Calculated properties

DFT-r2SCAN predicts that Y4Zn3In in R-3m, no. 166 has a bulk modulus B0 of 64 GPa.